{"formula": "Li2TlAsS4", "sg": "I-42m", "case": "(100) surface, 13.2 Å film", "xc": "DFT-PBEsol", "CBM depth below vacuum [eV]": 4.5}